Computed values

At the r²SCAN+rVV10 level, an O atom (bonded to O, and to Ir of the surface) of intact adsorbed O3 on Ir(111), with a quarter layer of O in fcc hollows (2×2) (coverage 0.98 per nm²) (remark: at best metastable, as a reacted form is lower) shows a bonded O–O distance of 1.43 Å, a r(O_ads–Ir_surf) of 1.94 Å and a height h above the top non-H atom of the adsorbate-free slab of 0.7 Å.